Computed values

Ge(110), with one H on each top Ge atom, after replacing 6.6 H per nm² by Br, 1.36 nm² cell; r²SCAN+rVV10 (remark: from a provisional projection); mean ICOHP of the intact back bonds to Ge before the modification (surface Ge bonded to 1 Br of the added atoms): -5.32 eV; mean ICOHP of the intact back bonds to Ge after the modification (surface Ge bonded to 1 Br of the added atoms): -5.30 eV